First-principles data

Zn₉Ni₄Zr₁₁ in Cmmm by r²SCAN -> Fermi-level density of states 0.62 per eV per atom
Cu₂GeS₃ in Cmc2₁ by r²SCAN -> bulk elastic modulus 82 GPa
BiSr₄I₅ in C2/m by r²SCAN+rVV10 -> ΔEf -1.8 eV/atom
Y2Ni4AlGe3 in P-4m2 by r²SCAN -> ε′(633 nm) -3.0, imaginary part of the dielectric constant at a wavelength of 633 nm 12
InPbTl₂Br₆ in R3 by r²SCAN+rVV10 shifted to the HSE06 gap -> calculated optical absorption onset relative to Eg 0.20 eV, threshold energy for direct absorption of 10 per micrometer 0.65 eV, linear absorption coefficient (direct transitions, 589 nm) 0.00 per μm, ideal PCE at 0.5 μm absorber thickness (direct transitions only) 6.2 %
ZrHfY₂P₄ in P2/m by r²SCAN -> plasma energy 4.93 eV, Fermi velocity vF (rms) 7.16 ×10⁵ m/s, electrical resistivity times electron MFP 15.3 ×10⁻¹⁶ Ω m², ωp,min 4.78 eV, largest principal plasma frequency 5.07 eV, ρ × λ (best axis) 14.6 ×10⁻¹⁶ Ω m²
RbAl(SO4)2 in C2/m by HSE06 -> calculated band gap 7.7 eV
Mn₃Nb₂Ti₃ in Immm by r²SCAN -> ΔEf -0.1 eV/atom
C₂H₁₄N₆O₆P₂Zn in Fdd2 by r²SCAN+rVV10 -> bulk/shear modulus ratio 3.06, longitudinal elastic wave velocity (vl) 4.89 km/s, sound velocity vT (shear mode) 2.33 km/s, average elastic wave velocity vm 2.62 km/s, characteristic Debye temperature Θ 363 K, κph,min 1.1 W m⁻¹ K⁻¹
C4H12O3P2 in C2/c by r²SCAN+rVV10 shifted to the HSE06 gap -> threshold energy for direct absorption of 1 per micrometer 7.43 eV, calculated optical absorption onset relative to Eg 0.11 eV, threshold energy for direct absorption of 10 per micrometer 8.31 eV, linear absorption coefficient (direct transitions, 589 nm) 0.00 per μm, ideal PCE at 0.5 μm absorber thickness (direct transitions only) 0.0 %
KPb2TiBr8 in P-1 by r²SCAN+U+rVV10 -> nearest-neighbour bond length d(Ti–Br) 2.57 angstrom, nearest-neighbour bond length d(Pb–Br) 2.84 angstrom, nearest-neighbour bond length d(K–Br) 3.27 angstrom
NbTaS₄ in Pm by r²SCAN+rVV10 -> m*e (∥ layers) 1.6 m_0, electron effective mass mn* (density of states) 6.3 m_0, conduction-band effective DOS at 300 K 4e+20 per cm³, energy offset of the next same-spin conduction band 0.06 eV, valence-band hole effective mass 2.3 m_0, effective mass of holes within the layers 1.8 m_0
NpCoCaO₆ in P-31c by r²SCAN+U -> me* 45.00 m_0
ULiKTe₃ in Cmcm by r²SCAN+rVV10 -> ΔEf -1.2 eV/atom
BiSnY₂ in Cmcm by r²SCAN+rVV10 -> interband ε2 at 3 eV 15, interband ε2 at 5 eV 9.6
Tl2CaHgF6 in P-1 by r²SCAN -> Bader partial charge averaged over Tl sites 0.88 e, Bader partial charge averaged over Ca sites 1.67 e, Bader partial charge averaged over Hg sites 1.32 e, Bader partial charge averaged over F sites -0.79 e
Ti4GeC3 in P63/mmc by r²SCAN -> Vzz(Ge) -21.1 ×10²¹ V/m², Ge-site field-gradient asymmetry parameter 0.00, magnitude of CQ(Ge) 100 MHz, highest NQR transition frequency for Ge 16.7 MHz
SrAu4Zn in C2/m by r²SCAN -> Vzz(Sr) -2.74 ×10²¹ V/m², Sr-site field-gradient asymmetry parameter 0.56, magnitude of CQ(Sr) 20.2 MHz, highest NQR transition frequency for Sr 3.27 MHz, Vzz(Zn) -2.44 ×10²¹ V/m², Zn-site field-gradient asymmetry parameter 0.76
CaAgGa3 in Cmcm by r²SCAN -> PDOS(EF) of calcium 3d orbitals per eV per atom of Ca 0.29, PDOS(EF) of silver 4d orbitals per eV per atom of Ag 0.054, PDOS(EF) of gallium 4s orbitals per eV per atom of Ga 0.053, PDOS(EF) of gallium 4p orbitals per eV per atom of Ga 0.32
Fr2Zn2Se3 in C2/m by r²SCAN+rVV10 shifted to the HSE06 gap -> long-wavelength refractive index 2.29, optical dielectric constant 5.23, refractive index at 589 nm 2.47, birefringence in the long-wavelength limit 0.087, optical birefringence at 589 nm 0.160, threshold energy for direct absorption of 1 per micrometer 2.32 eV
TiGeSe₃ in Pnma by r²SCAN+rVV10 -> mean atomic volume 24 Å^3/atom
I₂BrCl in Cmc2₁ by r²SCAN+rVV10 shifted to the HSE06 gap -> refractive index na at 589 nm 1.71, refractive index nb at 589 nm 2.70, RI at 589 nm (along c) 3.28
HfCoCsS₃ in P2₁/m by r²SCAN -> hole effective mass along b 2.0 m_0, hole effective mass at 11 degrees from the direction perpendicular to the bc plane 8.5 m_0, hole effective mass at 11° from the c axis 14 m_0
BiSrRaI in R3m by r²SCAN+rVV10 shifted to the HSE06 gap -> calculated optical absorption onset relative to Eg 0.03 eV, threshold energy for direct absorption of 10 per micrometer 1.90 eV, linear absorption coefficient (direct transitions, 589 nm) 14 per μm, ideal PCE at 0.5 μm absorber thickness (direct transitions only) 30.9 %